Computed values

According to DD-PBE0 on HSE06 geometries, Sb_La in hexagonal lanthanum sesquioxide (space group P-3m1) (charge +1, spin 1/2, about C3v symmetry, nucleus: La with 7 O at 2.38 to 2.78 Å, 5.3 Å from the atom with the most spin, mean of 3 alike) (remark: this charge is never the stable one; the isotropic part lacks core polarization) has a ¹³⁹La isotropic hyperfine coupling constant of 6.77 MHz and a lanthanum-139 axial hyperfine parameter b (with A∥ = a + 2b) of 0.21 MHz.